DFT results

Within transition-state theory on r²SCAN+rVV10, RuO4 adsorbed on a full inhibitor layer of pivalic acid (bound by tBuCOOH + OH* → C5H9O2* + H2O; 0.7 per nm²) on methylated amorphous SiO2 with 2.8 Si-CH3/nm² and 1.4 OH/nm² (model of SiOCH) (surface cell area 1.45 nm²) (remark: not checked against measurements; one patch of a glass that a learned potential made; the slab may have a lower form; with estimated vibrations) is found to have an Arrhenius E_des for intact molecular desorption at 250 °C of 0.50 eV, a log10 of the pre-exponential factor for molecular desorption in s⁻¹ at 250 °C of 15.4, a log10 k_des (k_des in s⁻¹) for desorption of the intact molecule at 150 °C of 9.4, a log10 k_des (k_des in s⁻¹) for desorption of the intact molecule at 250 °C of 10.6 and a log10 k_des (k_des in s⁻¹) for desorption of the intact molecule at 350 °C of 11.3.

Within transition-state theory on HSE06-D3(BJ)//r²SCAN+rVV10, tetrakis(ethylmethylamido)hafnium adsorbed on a full inhibitor layer of acetic acid (bound by AcOH + NH2* → C2H3O2* + NH3; 4.3 per nm²), less one molecule per cell, on amorphous Si3N4 with 4.3 NH2 and 4.3 NH per nm² (1.16 nm² cell) (remark: not checked against measurements; crowded by its periodic images; one patch of a glass that a learned potential made; the slab has a lower form; with estimated vibrations) is found to have an Arrhenius E_des for intact molecular desorption at 250 °C of 1.11 eV, a log10 k_des (k_des in s⁻¹) for desorption of the intact molecule at 150 °C of 9.1 and a log10 k_des (k_des in s⁻¹) for desorption of the intact molecule at 250 °C of 11.6.